Calculated properties

Q: What does rev-vdW-DF2 give for the band of the C-C stretch of CH3 bonded to C (mixed with the O-C stretch of CH2 bonded to C and O; the higher in wavenumber of 2 such; one mode per cell) at the reacting site after the step O-H* + Si(OEt)4 → O-Si(OEt)3* + EtOH on InGaZnO₄ (amorphous, surface OH: 6.9 nm⁻²) (1.2 nm² cell) (remark: one small patch, and a learned potential made the glass; the product may have lower forms)?
A: The average bond length for the stretching mode is 1.520 Å.

Task: estimate the r2SCAN molecular dynamics result for the recoil ejection of NH from the surface of AlN(10-10) with one OH on each top Al and one H on each top N (kick along the outward normal to the group NH as a whole, which has 3 N-Al bonds to the surface and whose N lies 2.25 Å below the highest atom, 0.93 nm² cell at 0 K, one trajectory after a recoil of 10.84 eV).
Answer: max. displacement in the slab as the NH group gets clear 1.47 Å

Task: estimate the LC-ωPBE-D3(BJ)/SMD//B3LYP-D4 result for NH₂O⁻-induced Si–C bond scission in Si(OH)₂F–CH₃ (low-k OSG cluster model) in aqueous solution (3 further explicit waters, etchant at 1 mol/L, associative path) (remark: this method missed its lab check).
Answer: reactant-complex free energy at 25 °C, referenced to the free reactants -27.9 kJ/mol, ΔG_TS1 relative to the sum of the isolated reactants (Si–O bond making, T = 25 °C) 18.1 kJ/mol, free energy of intermediate 1 (adduct) at 25 °C with respect to the separated reactants -8.9 kJ/mol, Gibbs free energy of TS2 (Si–O bond formation with H transfer) relative to the separated reactants at 25 °C 71.8 kJ/mol, Gibbs free energy of the second intermediate (adduct) relative to the separated reactants at 25 °C 58.1 kJ/mol and ΔG_TS3 (relative to separated reactants, Si-C breaking, H transfer, T = 25 °C) 119.9 kJ/mol

Q: What does r2SCAN give for a Sc-for-Si substitution adjacent to Si on the C site in 4H-silicon carbide (4H polytype, charge +3, on the Si site with 4 C at 1.88 to 1.89 Å and the C site with 4 Si at 1.89 Å, atom: Sc with 6 Si at 2.30 to 2.82 Å and 4 C at 2.36 to 2.69 Å, part of the defect)?
A: The net Bader charge on Sc in the ground state is 1.24 e.

Task: estimate the LAK on r2SCAN geometries result for an O atom (bonded to 4 In; 3.98 Å from the defect) at interstitial H (charge +1; as a hydroxyl; nearest metals In at 2.6 Å, Ga at 2.6 Å, Ga at 2.7 Å, In at 2.9 Å and In at 2.9 Å) in In-Ga-O in the amorphous phase (In:Ga at. ratio 3:1) (remark: such values missed their lab check; a learned potential made the glass).
Answer: ¹⁷O NMR quadrupolar coupling parameter C_Q 3.06 MHz

Q: What does r2SCAN+rVV10 give for I-adsorbed Al(100) (θ = 3.1 I/nm², initially adsorbate-free surface) (1.27 nm² cell) (remark: a rebuilt layer, which a real surface needn't reach; from a provisional projection)?
A: The ⟨ICOHP⟩ of intact Al–Al back bonds, before modification, surface Al sites taking up 1 added I is -2.01 eV and the average back-bond ICOHP to Al after surface modification (unbroken bonds, surface Al with 1 added I) is -2.04 eV.

Task: estimate the r2SCAN on HSE06 geometries result for a Pt substitutional adjacent to a Sb substitutional in diamond cubic silicon (charge 0, spin 1/2, about Cs symmetry, nucleus: Sb with 3 Si at 2.52 to 2.53 Å and 1 Pt at 2.55 Å, part of the defect, 2.55 Å from the atom with the most spin) (remark: the isotropic part lacks core polarization; in a test radical the isotropic part was over 25% off the all-electron value).
Answer: A_iso(¹²¹Sb) -83.2 MHz and axial hyperfine parameter b of ¹²¹Sb (A∥ = A_iso + 2b) -2.11 MHz

Task: estimate the r2SCAN result for B on Si's site next to Y on Hf's site in HfSiO4 [I41/amd] (in its lowest form at each charge) (remark: not checked against measurements).
Answer: minimum principal component of the elastic dipole tensor for q = 0 (positive = expansive) 4.7 eV, intermediate eigenvalue of the elastic dipole tensor in charge state 0 (positive for lattice expansion) 8.2 eV and elastic dipole tensor, max. principal value (q = 0, > 0 for expansion) 11.6 eV

Task: estimate the DD-r2SCAN result for a Sn-for-Zr substitution in monoclinic zirconia (net spin 0 μB at charge 0 and 1 μB at charge -1) (remark: one charge is never the lowest (negative U); from an extrapolated curve; such values missed their lab check).
Answer: Franck–Condon relaxation energy in charge state -1 after a vertical transition from charge state 0 0.93 eV and SHR in charge state -1, from the geometry of charge state 0 19

Task: estimate the transition-state theory on r2SCAN+rVV10 with RPBE's prefactor result for a single Sn adatom at a close-packed step of Ni(100) (remark: this method missed its lab check on barriers).
Answer: hop frequency per pathway on the terrace at 25 °C 1800 s⁻¹, hop frequency per pathway on the terrace at 100 °C 120000 s⁻¹, hop frequency per pathway on the terrace at 250 °C 1.4e+07 s⁻¹ and hop frequency per pathway on the terrace at 400 °C 2e+08 s⁻¹

Q: What does r2SCAN + one-dimensional multiphonon theory with HSE06 coupling give for a Ca-for-Hf substitution adjacent to a H interstitial defect in baddeleyite-type hafnium oxide (net spin 1 μB at charge +2 and 0 μB at charge +1) (remark: the same atoms are lower as another defect; one charge would lose its carrier to a band; the host also self-traps holes; from an extrapolated curve; such values missed their lab check badly, and real capture can be far faster)?
A: The direct nonradiative multiphonon hole capture cross section at room temperature, initial charge state +1 is 2.1e-21 cm².

Q: What does PBEsol give for the band of the umbrella of CH3 bonded to In (2 modes per cell) at the reacting site after the step Hf-O-H* + InMe3 → Hf-O-InMe2* + CH4 (earlier: HfCl4 binds at O-H and loses Cl as HCl, then H2O replaces the grafted group's Cl with OH, releasing HCl (three times)) on α-cristobalite SiO2(101) with 4.9 single silanols per nm² (1.6 nm² cell) (remark: not checked against measurements; noisy force constants; the product may have lower forms)?
A: The IR intensity per cell with the field normal to the surface is 0.7 km/mol.